Simulation summary

r2SCAN with spin–orbit coupling run on Ba2RhTaO6 (P63/mmc) finished: spin-splitting energy ΔE (VB) = 0.00 meV, linear spin-splitting coefficient for holes = 0.00 eV Å, CB spin splitting = 0.00 meV, conduction band spin splitting parameter α_c = 0.00 eV Å
r2SCAN with spin–orbit coupling run on RuSbS (P21/c) finished: spin-splitting energy ΔE (VB) = 0.00 meV, linear spin-splitting coefficient for holes = 0.00 eV Å, CB spin splitting = 0.00 meV, conduction band spin splitting parameter α_c = 0.00 eV Å
r2SCAN with spin–orbit coupling run on YInO₃ (yttrium indate) (Pnma) finished: spin-splitting energy ΔE (VB) = 0.00 meV, linear spin-splitting coefficient for holes = 0.00 eV Å, CB spin splitting = 0.00 meV, conduction band spin splitting parameter α_c = 0.00 eV Å
r2SCAN with spin–orbit coupling run on C₃₀H₂₈B₂N₂O₄ (P-1) finished: spin-splitting energy ΔE (VB) = 0.00 meV, linear spin-splitting coefficient for holes = 0.00 eV Å, CB spin splitting = 0.00 meV, conduction band spin splitting parameter α_c = 0.00 eV Å
r2SCAN with spin–orbit coupling run on Li(N₂H₄)(BH₄) (Cc) finished: spin-splitting energy ΔE (VB) = 0.00 meV, CB spin splitting = 0.00 meV
r2SCAN with spin–orbit coupling run on C₂H₅N₂Cl (Cmc2₁) finished: spin-splitting energy ΔE (VB) = 2 meV, CB spin splitting = 1 meV
r2SCAN with spin–orbit coupling run on LuHI₂ (P6₃/mmc) finished: spin-splitting energy ΔE (VB) = 0.00 meV, linear spin-splitting coefficient for holes = 0.00 eV Å, CB spin splitting = 0.00 meV, conduction band spin splitting parameter α_c = 0.00 eV Å
r2SCAN with spin–orbit coupling run on NaMgP (P4/nmm) finished: spin-splitting energy ΔE (VB) = 0.00 meV, linear spin-splitting coefficient for holes = 0.00 eV Å, CB spin splitting = 0.00 meV, conduction band spin splitting parameter α_c = 0.00 eV Å
r2SCAN with spin–orbit coupling run on K₂HgZnF₆ (Fm-3m) finished: spin-splitting energy ΔE (VB) = 0.00 meV, linear spin-splitting coefficient for holes = 0.00 eV Å, CB spin splitting = 0.00 meV, conduction band spin splitting parameter α_c = 0.00 eV Å
r2SCAN with spin–orbit coupling run on CsRbSiO₃ (C2/m) finished: spin-splitting energy ΔE (VB) = 0.00 meV, linear spin-splitting coefficient for holes = 0.00 eV Å, CB spin splitting = 0.00 meV, conduction band spin splitting parameter α_c = 0.00 eV Å
r2SCAN with spin–orbit coupling run on Cs2NaTl3Br6 (C2/m) finished: spin-splitting energy ΔE (VB) = 0.00 meV, linear spin-splitting coefficient for holes = 0.00 eV Å, CB spin splitting = 0.00 meV, conduction band spin splitting parameter α_c = 0.00 eV Å
r2SCAN with spin–orbit coupling run on C₁₀H₁₆Ag₂Br₄N₄ (P2₁/c) finished: spin-splitting energy ΔE (VB) = 0.00 meV, linear spin-splitting coefficient for holes = 0.00 eV Å, CB spin splitting = 0.00 meV, conduction band spin splitting parameter α_c = 0.00 eV Å
r2SCAN with spin–orbit coupling run on Rb₃AlP₂ (Ibam) finished: spin-splitting energy ΔE (VB) = 0.00 meV, linear spin-splitting coefficient for holes = 0.00 eV Å, CB spin splitting = 0.00 meV, conduction band spin splitting parameter α_c = 0.00 eV Å
r2SCAN with spin–orbit coupling run on RbBeScSe3 (Cmcm) finished: spin-splitting energy ΔE (VB) = 0.00 meV, linear spin-splitting coefficient for holes = 0.00 eV Å, CB spin splitting = 0.00 meV, conduction band spin splitting parameter α_c = 0.00 eV Å
r2SCAN with spin–orbit coupling run on YCu3S3 (R-3) finished: spin-splitting energy ΔE (VB) = 0.00 meV, linear spin-splitting coefficient for holes = 0.00 eV Å, CB spin splitting = 0.00 meV, conduction band spin splitting parameter α_c = 0.00 eV Å
r2SCAN with spin–orbit coupling run on CsSb₄O₆Br (P6/mmm) finished: spin-splitting energy ΔE (VB) = 0.00 meV, linear spin-splitting coefficient for holes = 0.00 eV Å, CB spin splitting = 0.00 meV, conduction band spin splitting parameter α_c = 0.00 eV Å
r2SCAN with spin–orbit coupling run on BiI₃ (bismuth(III) iodide) (P-31m) finished: spin-splitting energy ΔE (VB) = 0.00 meV, linear spin-splitting coefficient for holes = 0.00 eV Å, CB spin splitting = 0.00 meV, conduction band spin splitting parameter α_c = 0.00 eV Å
r2SCAN with spin–orbit coupling run on Rb4Br3F (P2/c) finished: spin-splitting energy ΔE (VB) = 0.00 meV, linear spin-splitting coefficient for holes = 0.00 eV Å, CB spin splitting = 0.00 meV, conduction band spin splitting parameter α_c = 0.00 eV Å
r2SCAN with spin–orbit coupling run on Pb₉O₄Br₁₀ (P4/n) finished: spin-splitting energy ΔE (VB) = 0.00 meV, linear spin-splitting coefficient for holes = 0.00 eV Å, CB spin splitting = 0.00 meV, conduction band spin splitting parameter α_c = 0.00 eV Å
r2SCAN with spin–orbit coupling run on In₂SnTe₄ (I-4) finished: spin-splitting energy ΔE (VB) = 140 meV, CB spin splitting = 20 meV, conduction band spin splitting parameter α_c = 0.39 eV Å
r2SCAN with spin–orbit coupling run on Na₆CdBr₆Cl₂ (Fm-3m) finished: spin-splitting energy ΔE (VB) = 0.00 meV, linear spin-splitting coefficient for holes = 0.00 eV Å, CB spin splitting = 0.00 meV, conduction band spin splitting parameter α_c = 0.00 eV Å
r2SCAN with spin–orbit coupling run on 2H-LiTaSe2 (P63/mmc) finished: spin-splitting energy ΔE (VB) = 0.00 meV, linear spin-splitting coefficient for holes = 0.00 eV Å, CB spin splitting = 0.00 meV, conduction band spin splitting parameter α_c = 0.00 eV Å
r2SCAN with spin–orbit coupling run on Ba6N3Br2Cl (P-3m1) finished: spin-splitting energy ΔE (VB) = 0.00 meV, linear spin-splitting coefficient for holes = 0.00 eV Å, CB spin splitting = 0.00 meV, conduction band spin splitting parameter α_c = 0.00 eV Å
r2SCAN with spin–orbit coupling run on Y₂SiCl₂ (R-3m) finished: spin-splitting energy ΔE (VB) = 0.00 meV, linear spin-splitting coefficient for holes = 0.00 eV Å, CB spin splitting = 0.00 meV, conduction band spin splitting parameter α_c = 0.00 eV Å
r2SCAN with spin–orbit coupling run on NaCuF₄ (P2₁/c) finished: spin-splitting energy ΔE (VB) = 0.00 meV, linear spin-splitting coefficient for holes = 0.00 eV Å, CB spin splitting = 0.00 meV, conduction band spin splitting parameter α_c = 0.00 eV Å
r2SCAN with spin–orbit coupling run on RbCu₂I₃ (Cmcm) finished: spin-splitting energy ΔE (VB) = 0.00 meV, linear spin-splitting coefficient for holes = 0.00 eV Å, CB spin splitting = 0.00 meV, conduction band spin splitting parameter α_c = 0.00 eV Å
r2SCAN with spin–orbit coupling run on Tl₂HfI₂Br₄ (C2/m) finished: spin-splitting energy ΔE (VB) = 0.00 meV, linear spin-splitting coefficient for holes = 0.00 eV Å, CB spin splitting = 0.00 meV, conduction band spin splitting parameter α_c = 0.00 eV Å
r2SCAN with spin–orbit coupling run on C₃₂H₂₄N₂O₂ (C2) finished: spin-splitting energy ΔE (VB) = 0.00 meV, CB spin splitting = 0.00 meV
r2SCAN with spin–orbit coupling run on Mg₂ScNbN₄ (P2/m) finished: spin-splitting energy ΔE (VB) = 0.00 meV, linear spin-splitting coefficient for holes = 0.00 eV Å, CB spin splitting = 0.00 meV, conduction band spin splitting parameter α_c = 0.00 eV Å
r2SCAN with spin–orbit coupling run on FrNO2 (P3121) finished: spin-splitting energy ΔE (VB) = 6 meV, linear spin-splitting coefficient for holes = 0.06 eV Å, CB spin splitting = 3 meV
r2SCAN with spin–orbit coupling run on Ba₂CeF₈ (C2/m) finished: spin-splitting energy ΔE (VB) = 0.00 meV, linear spin-splitting coefficient for holes = 0.00 eV Å, CB spin splitting = 0.00 meV, conduction band spin splitting parameter α_c = 0.00 eV Å
r2SCAN with spin–orbit coupling run on K₂PdF₄ (potassium tetrafluoropalladate(II)) (C2/m) finished: spin-splitting energy ΔE (VB) = 0.00 meV, linear spin-splitting coefficient for holes = 0.00 eV Å, CB spin splitting = 0.00 meV, conduction band spin splitting parameter α_c = 0.00 eV Å